First-principles data

Boltzmann equation in PBEsol gives PbPo (Fm-3m) (temperature: 300, grain: 20) a phonon ⟨Γ/ω⟩ at 300 K (PBEsol, BTE) of 5.24 %.
Boltzmann equation in PBEsol gives Ca4Bi2O (I4/mmm, No. 139) (temperature: 300) a phonon ⟨Γ/ω⟩ at 300 K (PBEsol, BTE) of 52.60 %.